First-principles data

r2SCAN+U gives Ba2 Co2 O6 Pa1 (space group R-3m, no. 166) a mean Bader charge on barium atoms of 1.59 e, a mean Bader charge on cobalt atoms of 0.94 e, a mean Bader charge on protactinium atoms of 2.89 e and a mean Bader charge on oxygen atoms of -1.33 e.
DFT (r2SCAN) predicts that Y2PtIn (space group P4/mmm) has a mean Bader charge on yttrium atoms of 1.63 e, a mean Bader charge on platinum atoms of -2.00 e and a mean Bader charge on indium atoms of -1.26 e.